Simulation summary

1. CuSn2 (Fm-3m, cubic): DFT-HSE06 formation energy from the elements 0.1 eV/atom
2. Pb2Sn2SSe3 (Pmm2, orthorhombic): BEEF-vdW formation energy from the elements -0.5 eV/atom
3. MgNiO2 (P4/mmm, tetragonal): DFT (LDA) (remark: doubtful) formation energy from the elements -2.0 eV/atom
4. W2CrFe (Fm-3m, cubic): DFT-HSE06 formation energy from the elements 0.4 eV/atom